Calculated properties

Task: estimate the PBE result for Ta3Co7B2 (R-3m).
Answer: enthalpy of formation -0.35 eV atom⁻¹

Task: estimate the r²SCAN+U+rVV10 result for Cs2CoVCl6 (P-3m1).
Answer: enthalpy of formation -1.81 eV atom⁻¹

Task: estimate the PBE result for Cl1 N1 Zn2 (Pna21, no. 33).
Answer: enthalpy of formation -0.49 eV atom⁻¹

Q: What does r²SCAN+U give for F6 Fe2 Na1 (P2, no. 3)?
A: The enthalpy of formation is -2.67 eV atom⁻¹.

Task: estimate the HSEsol result for Ag1 Se2 Ta1 (P63/mmc, no. 194).
Answer: enthalpy of formation -0.61 eV atom⁻¹

Q: What does r2SCAN give for Ag2 Mg3 (P4132, no. 213)?
A: The enthalpy of formation is -0.13 eV atom⁻¹.

Q: What does r²SCAN+U give for Fe1 La1 O2 (R-3m, no. 166)?
A: The enthalpy of formation is -2.43 eV atom⁻¹.

Q: What does r²SCAN+U give for Co1 O4 Sr2 (P21, no. 4)?
A: The enthalpy of formation is -2.19 eV atom⁻¹.

Task: estimate the r²SCAN+D4 result for Cl11 N3 P4 (R3, no. 146).
Answer: enthalpy of formation -0.77 eV atom⁻¹

Task: estimate the r2SCAN result for UAu2Bi7 (C2/m).
Answer: enthalpy of formation -0.11 eV atom⁻¹

Task: estimate the r2SCAN result for Na2CoS2 (Ibam).
Answer: enthalpy of formation -0.98 eV atom⁻¹

Task: estimate the r²SCAN+rVV10 result for As2 Ge1 Rb2 (Ibam, no. 72).
Answer: enthalpy of formation -0.52 eV atom⁻¹

Task: estimate the PBE result for Ni (Fm-3m).
Answer: enthalpy of formation 0.00 eV atom⁻¹

Q: What does r²SCAN+U give for Cr1 K1 O6 V1 (P21, no. 4)?
A: The enthalpy of formation is -2.02 eV atom⁻¹.

Q: What does r²SCAN+rVV10 give for Au1 Cl3 Cs1 Rb3 (Pm-3m, no. 221)?
A: The enthalpy of formation is -1.73 eV atom⁻¹.

Task: estimate the r²SCAN+rVV10 result for SrMgGeF6 (Pmn21).
Answer: enthalpy of formation -3.44 eV atom⁻¹

Task: estimate the r²SCAN+rVV10 result for Ir1 Lu1 S3 (Pnma, no. 62).
Answer: enthalpy of formation -1.36 eV atom⁻¹

Task: estimate the r²SCAN+U result for In1 Ni2 O6 Sb1 (R3, no. 146).
Answer: enthalpy of formation -1.58 eV atom⁻¹

Q: What does r²SCAN+rVV10 give for Ba2 Mn2 O1 Sb2 (P63/mmc, no. 194)?
A: The enthalpy of formation is -1.40 eV atom⁻¹.

Task: estimate the r²SCAN+U result for Na1 Ni1 O2 (Imma, no. 74).
Answer: enthalpy of formation -1.30 eV atom⁻¹

Task: estimate the r2SCAN result for Ag2 Ca2 Cu15 (R-3m, no. 166).
Answer: enthalpy of formation -0.05 eV atom⁻¹

Q: What does r2SCAN give for Cu2 Mn4 Se5 (Cm, no. 8)?
A: The enthalpy of formation is -0.69 eV atom⁻¹.

Task: estimate the r²SCAN+rVV10 result for Cu2 Ir1 O3 (C2/m, no. 12).
Answer: enthalpy of formation -0.65 eV atom⁻¹

Task: estimate the r2SCAN result for B2 La3 N3 Ni2 (I4/mmm, no. 139).
Answer: enthalpy of formation -1.15 eV atom⁻¹

Q: What does r2SCAN give for C1 N1 V2 (R3m, no. 160)?
A: The enthalpy of formation is -0.88 eV atom⁻¹.

Q: What does r2SCAN give for Co1 O2 (I-42d, no. 122)?
A: The enthalpy of formation is -0.86 eV atom⁻¹.

Task: estimate the r²SCAN+rVV10 result for Pd1 Sb1 Zr1 (Pnma, no. 62).
Answer: enthalpy of formation -0.82 eV atom⁻¹

Task: estimate the r2SCAN result for Ge2 O6 Th1 (C2/m, no. 12).
Answer: enthalpy of formation -2.55 eV atom⁻¹

Task: estimate the r2SCAN result for Be2 F6 K1 Na1 (C2/c, no. 15).
Answer: enthalpy of formation -3.36 eV atom⁻¹

Task: estimate the r2SCAN result for Ru1 Se2 (I-42d, no. 122).
Answer: enthalpy of formation -0.04 eV atom⁻¹
In experiments on Ru1 Se2 (Pa-3), the formation enthalpy is -175.3 kJ/mol (298 K).

Q: What does r2SCAN give for B2 O6 Ta1 Tl1 (R-3c, no. 167)?
A: The enthalpy of formation is -2.54 eV atom⁻¹.

Q: What does r2SCAN give for Cs2 O9 Sr2 W2 (P-3m1, no. 164)?
A: The enthalpy of formation is -2.61 eV atom⁻¹.